1. gas-phase dissociative ionization e⁻ + Pt(CO)2(CNMe) → Pt(CO)(CNMe) + CO⁺ + 2 e⁻, CNMe: methyl isocyanide: r²SCAN-D4//ωB97X-D3(BJ) (remark: not checked against measurements) thermochemical onset at 0 K 14.95 eV
2. gas-phase dissociative electron attachment e⁻ + WCl5(OiPr) → WCl4(OiPr) + Cl⁻: PBE0-D3(BJ)//ωB97X-D3(BJ) (remark: not checked against measurements) thermochemical onset at 0 K -1.16 eV